DFT results

Crystal; Symmetry; Theory; Result
trigonal MnHgPI; P3m1; GGA-PBE; formation energy -0.05 eV/atom
orthorhombic Mg2Pb3S4Se; Imm2; r2SCAN+D3(BJ); calculated band gap 1.02 eV